Calculated properties

We ran PBEsol on Na<sub>2</sub>LiTe<sub>3</sub> [Cmcm, no. 63] and found that its formation energy is -0.67 eV/atom.

When AgKBr<sub>2</sub> [P4/mmm, no. 123] is calculated with RPBE+D3 (remark: doubtful: it includes the strain energy of another functional's geometry), the formation energy is -1.18 eV/atom.

When Li3AgF4 [R-3m] is calculated with PBEsol, the formation energy is -2.45 eV/atom.

We ran SevenNet-0 (machine-learned potential) on ScLuAl<sub>2</sub>Se<sub>6</sub> [P2<sub>1</sub>/c, no. 14] and found that its formation energy is -1.17 eV/atom.